Simulation summary

According to r2SCAN meta-GGA, K2Cu2HfTe4 (P4_2/mcm) has a calculated band gap of 1.55 eV.

At the r2SCAN+U level, FeReO5 (P4/n) shows a density of 5.77 g/cm³ and an energy above competing phases of 71 meV/atom.

At the r2SCAN meta-GGA level, Ca5Ga19Si (I4) shows a volume of 19.8 Å³/atom.

At the r2SCAN meta-GGA level, ZrAgCd (Pnma) shows a net moment of 0.00 μB/atom.

At the r2SCAN meta-GGA level, the (331) surface of Li5IrPd4In6 (F-43m) (remark: on the Li3In side of (331), C next to Ir and Li, H to Ir) shows a barrier to splitting gaseous CH4 in r2SCAN of 0.68 eV, a barrier to splitting adsorbed CH4 in r2SCAN of 0.90 eV, a transition-state energy for splitting CH4 in r2SCAN of 0.68 eV and an energy of CH4's fragments side by side in r2SCAN of -0.20 eV.

At the r2SCAN meta-GGA level, TiMo2Au (P4_2/mmc) shows a density of 11.33 g/cm³, an energy above competing phases of 249 meV/atom, a cohesive energy of 4.86 eV/atom and a states at Fermi level of 0.95 per eV per atom.

At the HSE06 hybrid DFT level, SrCaAlTaO6 (Pc) shows a calculated least direct gap of 5.60 eV and a calculated band gap with spin-orbit coupling of 5.48 eV.

At the r2SCAN meta-GGA level, Cu12Sb4Se13 (I-43m) (remark: the magnetic order is undecided) shows a largest atomic moment of 0.14 μB, a magnetisation of 0.03 T, a size of the spin polarisation at Fermi level of 47 % and a lead of parallel spins over the best other order of 4 meV per magnetic atom.

According to r2SCAN meta-GGA, Ti17Ta3PtAu11C16 (P-3m1) has a density of 10.57 g/cm³, an energy above competing phases of 28 meV/atom, a cohesive energy of 6.36 eV/atom and a states at Fermi level of 0.43 per eV per atom.

At the r2SCAN meta-GGA level, AlGe8 (R-3m) shows a volume of 22.8 Å³/atom.

At the r2SCAN meta-GGA level, EuHf6WO16 (P1) shows an energy of formation of -3.50 eV/atom.

At the r2SCAN+rVV10 level, Cs2Se3S (P21/c) shows a shear modulus of 4 GPa and a Young's modulus of 12 GPa.

At the HSE06 hybrid DFT level, GeW2AsSe4 (P-6) shows a calculated least direct gap of 1.73 eV and a calculated band gap with spin-orbit coupling of 1.21 eV.

According to r2SCAN meta-GGA, CeIn5(BO3)6 (P-3) has an energy of formation of -2.45 eV/atom.

At the r2SCAN+rVV10 level, Be4PTe2I (I-42m) shows a shear modulus of 41 GPa and a Young's modulus of 99 GPa.

According to OFR2, TaW4 (I4/m) has a net moment of 0.00 μB/atom.